Computed values

## Si40C44H60 model of a-SiC:H at 42 at% H, reaction Si-CH3 + H2O → Si-OH + CH4 of one molecule with one Si-CH3 bond, at one 1.85 Å bond picked for a low transition state, with the attacked Si bonded to 4 C, and the leaving C to 3 H and 1 Si at angles of 105°, 111° and 116° to the bond, with the molecule beside it, before it reacts
r²SCAN+rVV10 results
remark: the glass is a bond-switching model
Bader charge of the attacked Si: 2.78 e
Bader charge of the leaving C: -0.78 e
Bader charge of the molecule's O: -1.26 e
Bader charge of the transferred H: 0.60 e

## hydrogenated amorphous silicon carbon nitride (SiCN:H) with 39 at.% H (model composition Si36N22C28H54), reaction Si-N + HBr → Si-Br + H-N of one molecule with one Si-N bond, at one 1.77 Å bond picked as typical, with the attacked Si bonded to 1 N and 3 C, and the leaving N to 3 Si at angles of 113° and 119° to the bond, in the product
r²SCAN+rVV10 results
remark: the glass is a bond-switching model
Bader charge of the attacked Si: 2.65 e
Bader charge of the leaving N: -2.01 e
Bader charge of the molecule's Br: -0.68 e
Bader charge of the transferred H: 0.44 e